Calculated properties

At the PBEsol level, olivine Mg2SiO4 (uniaxial strain ∥ [100]: +0.8%) shows a mean electron effective mass of 0.41 electron masses.
At the LDA level, SnPbO3 (space group Amm2, orthorhombic) (-2.4% equibiaxial strain in (001)) shows a mean electron effective mass of 0.29 electron masses.
According to LDA, In3GaTeSe3 (space group Cm, monoclinic) (uniaxial strain ∥ [001]: -1%) (remark: doubtful: the gap is so narrow that the bands may be inverted) has a mean electron effective mass of 0.06 electron masses.
At the r²SCAN level, karrooite (MgTi2O5) (-1% equibiaxial strain in (100)) (remark: doubtful) shows a mean electron effective mass of 1.88 electron masses.
According to r²SCAN, SiSn2GeO8 (space group Cmm2, orthorhombic) has a mean electron effective mass of 0.26 electron masses.
At the PBEsol level, Ge3Si3N8 (space group R-3m, rhombohedral) shows a mean electron effective mass of 0.36 electron masses.
According to r²SCAN, Zn3HgS2Se2 (space group Cm, monoclinic) has a mean electron effective mass of 0.12 electron masses.
According to PW91, CdHgZnSe3 (space group Imm2, orthorhombic) (remark: doubtful: the gap is so narrow that the bands may be inverted) has a mean electron effective mass of 0.03 electron masses.
According to revPBE, GaAlP2 (space group P-4m2, tetragonal) (remark: doubtful) has a mean electron effective mass of 0.47 electron masses.
At the PBEsol level, BaMg2S3 (space group Cmcm, orthorhombic) shows a mean electron effective mass of 0.37 electron masses.
According to r²SCAN, a 2D sheet of Sb2SeTe2 (uniaxial strain ε_xx = -1.5%, x ∥ shortest lattice vector) has a mean electron effective mass of 0.13 electron masses.
According to r²SCAN, GeSi3O8 (space group Immm, orthorhombic) (+4.5% shear, axes [010] and [001]) has a mean electron effective mass of 0.40 electron masses.